silanol-terminated SiO$_{2}$ (α-cristobalite, (101) face) with 4.9 single ≡Si–OH sites per nm², O atom (in C3H9O4Si; bonded to 2 O) of the adsorbed product of the step O-SiHMe(OEt)* + O3 → O-SiH(OEt)(OOOMe)* (earlier: SiHMe(OEt)2 binds at O-H and loses OEt as EtOH), coverage 0.61 per nm²
functional: r²SCAN ΔSCF on r²SCAN+rVV10 geometries
remark: its lab check passed, but had no case like this; the product may have lower forms; less sure, as electrons probably drifted into a level that the hole pulls down
core-level O 1s binding energy (from the vacuum level of the adsorbate-free surface, calibrated to one measured line): 540.50 eV
core-level O 1s binding-energy shift (relative to the substrate's own line): 2.53 eV
final-state (screening) part of the O 1s shift (relative to the substrate's own line): -0.51 eV